Calculated properties

## Pb2SnSTeSe (Cmcm)
PBEsol results
formation energy from the elements: -0.39 eV/atom

## Sr3ZnTaNbO9 (P3m1)
SCAN+rVV10 results
remark: doubtful: it includes the strain energy of another functional's geometry
formation energy from the elements: -3.14 eV/atom